DFT results

Within r²SCAN, Zn3Au2Ba in C2/m, No. 12 is found to have a 5p orbital population per Ba atom (occupied states) of 6.0, a band center ε_5p − EF of occupied Ba states of -13.94 eV, a 5d orbital population per Au atom (occupied states) of 9.8, a band center ε_5d − EF of occupied Au states of -4.88 eV, a 3d orbital population per Zn atom (occupied states) of 10 and a band center ε_3d − EF of occupied Zn states of -7.61 eV.
Within r²SCAN, V2Eu2CaO8 in R-3m, No. 166 is found to have a 5d orbital population per Eu atom (occupied states) of 0.9, a band center ε_5d − E_VBM of occupied Eu states of -5.87 eV, a 4f orbital population per Eu atom (occupied states) of 6.8, a band center ε_4f − E_VBM of occupied Eu states of -0.14 eV, a 3d orbital population per V atom (occupied states) of 3.0 and a band center ε_3d − E_VBM of occupied V states of -6.35 eV.
Within r²SCAN, Mg6YCa5 in Immm, No. 71 is found to have a 4d orbital population per Y atom (occupied states) of 2.8 and a band center ε_4d − EF of occupied Y states of -0.94 eV.
Within r²SCAN, AlInAu2Sr in P4/nmm, No. 129 is found to have a 3p orbital population per Al atom (occupied states) of 2.5 and a band center ε_3p − EF of occupied Al states of -3.10 eV.